We ran r²SCAN on Al13Os4 [P-1] and found that its density of electronic states g(E) within roughly 0.4 eV on either side of the Fermi level is 0.230 states/eV per atom. When a neutral Sn vacancy in Al3Sn [I4/mmm] (32-atom cell) is calculated with PBE, the density of electronic states g(E) within roughly 0.4 eV on either side of the Fermi level is 0.428 states/eV per atom.